Computed values

Mg3CuO4 [Pm-3m]
functional: r2SCAN+D3(BJ)
remark: doubtful: it includes the strain energy of another functional's geometry
energy of mixing from MgO and CuO in the Fm-3m structure: -20.20 meV/atom